Computed values

According to HSE06, Zr2N2O (I4/mmm, no. 139) (remark: doubtful) has a hole eff. mass (directional harmonic avg.) of 0.713 m0.
According to PBE+U, EuAg2Cu9 (P63/mmc, no. 194) has a magnetization M of 0.6 Bohr magnetons per atom.
At the EAM (force field) level, Co5PdNi2 (R3m, no. 160) (P = 10 GPa) shows a volume of 11 Å3/atom.
According to rVV10, Ti2SiSbTe2 (P-4m2, no. 115) (remark: without LO-TO splitting) has a highest Γ-point phonon frequency of 267 cm^-1.
At the r2SCAN level, Ni7PdAl4 (Pm, no. 6) shows a heat of formation of -0.5 eV/atom.
According to HSE06, Sc2InGa2N5 (I4mm) has an E_onset (α = 10 μm⁻¹) of 3.708 eV, a R(589 nm) of 24.27 %, a 589 nm refractive index of 2.942, an extinction coefficient κ (λ = 589 nm) of 0.028, a 193 nm refractive index of 3.003 and an extinction coefficient κ (λ = 193 nm) of 1.903.
At the rev-vdW-DF2 level, PtS2 (P-3m1, no. 164) (in the NiS2 lattice) shows a density of states within about 0.2 eV of the Fermi energy of 0.123 states/eV per atom, an isotropic shear modulus μ (Hill approximation) of 71.84 GPa, an aggregate Young's modulus Y (VRH) of 182.3 GPa, an elastic stiffness coefficient c11 of 319.2 GPa, an elastic stiffness coefficient c12 of 121.5 GPa and an elastic stiffness coefficient c13 of 93.43 GPa.
According to WC, HfPtGe (P-62m) (remark: doubtful: it includes the strain energy of another functional's geometry) has a total energy with respect to the Pnma structure of 48.30 meV per atom.
At the HSE06+D3 level, YbBr2 (P-3m1) shows a nearest-neighbor distance averaged over all atoms of 2.872 Å, an a of 4.206 Å, a c lattice constant of 6.352 Å and an avg. NN distance at the Br site (3 neighbors) of 2.872 Å.
At the HSE06 level, alpha-cristobalite SiO2 (+2.25% shear deformation between [001] and [100]) shows a nearest-neighbor distance averaged over all atoms of 1.607 Å, a minimum distance from Si to its nearest neighbors of 1.604 Å and a largest Si–ligand distance in the first coordination shell of 1.614 Å.
At the WC level, Cu5Al4 (I4/mmm, no. 139) (-3% strain applied along the [100] axis) shows a computed bandgap energy of 0.0 eV.
According to PBEsol, Ta3Pb (I-42m) has a density of states within about 0.4 eV of the Fermi energy of 0.593 states/eV per atom, an isotropic shear modulus μ (Hill approximation) of 41.41 GPa, an aggregate Young's modulus Y (VRH) of 114.0 GPa, a polycrystalline Poisson's ratio ν (Hill average) of 0.376, a longitudinal sound velocity vl (polycrystalline) of 3.627 km s⁻¹ and a polycrystalline shear wave velocity of 1.617 km s⁻¹.